## vacuum-separated ZrO2 (110) slab containing 6 cation planes and constructed from the tetragonal structure (space group P42/nmc), indexing cell 3.6 Å × 3.6 Å × 5.2 Å, HF uptake of 2 per 26 Å² per side
r2SCAN+rVV10 results
remark: not checked against measurements
surface stress component parallel to the 5.08 Å lattice vector (positive = tensile): 0.91 N/m
transverse surface stress (90° to the 5.08 Å cell axis, tensile > 0): 1.32 N/m
absolute in-plane shear surface stress parallel to the 5.08 Å cell edge: 0.00 N/m